formula & symmetry & theory & result \\
\hline
KCrCl3 & C2/c, no. 15 & r2SCAN+U+rVV10 & calculated density 2.73 g/cm³; energy above the lowest-energy combination of other phases 8 meV/atom \\
La2Pt2SiAs & P-3m1, no. 164 & r²SCAN & bulk elastic modulus 110 GPa \\